Calculated properties

RPBE run on hexagonal Mn3Sn (10-10) surface (space group P6_3/mmc, No. 194) (remark: on the first side of (10−10), next to Mn and Sn) finished: dissociative chemisorption energy of N2 with fragments on neighbouring sites at the RPBE level = -0.62 eV
RPBE run on ScPdP (210) surface (space group Pnma, No. 62) (remark: on (210), next to P, Pd and Sc) finished: dissociative chemisorption energy of N2 with fragments on neighbouring sites at the RPBE level = 1.87 eV
RPBE run on Ti3Zn2N (221) surface (space group P4_132, No. 213) (remark: on the Zn side of (221), next to Ti) finished: dissociative chemisorption energy of N2 with fragments on neighbouring sites at the RPBE level = -3.92 eV